Computed values

formula & symmetry & system & method & result & measured \\
\hline
Zn2BeO3 & Imm2, orthorhombic & - & Boltzmann equation in r²SCAN+rVV10 & Wigner coherence term as a fraction of the total lattice thermal conductivity at 300 K (r2SCAN, Boltzmann transport) 0.71 %; κph anisotropy ratio (max/min, 300 K, r2SCAN-BTE) 1.21; κ_lat along the lowest-conductivity axis (T = 300 K, BTE, r²SCAN) 22.34 W m⁻¹ K⁻¹; average frequency-normalised phonon linewidth at 300 K (Boltzmann transport, r2SCAN) 0.94 %; lattice thermal conductivity (κxx + κyy + κzz)/3 at 300 K (r2SCAN, BTE) 24.14 W m⁻¹ K⁻¹ & - \\
Sn2(PO4)2(SO4) & Cc, monoclinic & - & r²SCANh & calculated min. direct gap 5.18 eV; D_calc 3.69 g/cc; decomposition energy ΔEd (compound minus competing phases) -6 meV per atom & - \\
K2ZrV2O8 & P-3, trigonal & temperature: 300 & Boltzmann equation in PET-MAD, on a structure that the potential relaxed and DFT didn't & mean relative phonon linewidth at 300 K (BTE, machine-learning potential) 8.91 % & - \\
protoenstatite (MgSiO3) & - & - & Boltzmann equation in the hybrid HSE06 & HSE06 BTE fraction of phonon thermal conductivity arising from intermode tunneling at 300 K 18.09 %; max-to-min anisotropy ratio of the phonon thermal conductivity at 300 K from HSE06 BTE calculations 2.53; LTC in the most thermally resistive direction at 300 K from the phonon Boltzmann equation at the HSE06 level 2.97 W m⁻¹ K⁻¹; mean phonon Γ/ω (HSE06, 300 K) 1.8 %; average κL at 300 K (HSE06, BTE) 4.54 W m⁻¹ K⁻¹ & MgSiO3 (enstatite, Pbca): thermal conductivity = 4.5 W/(m K) (298 K, average of literature measurements, mostly 20-35 C) \\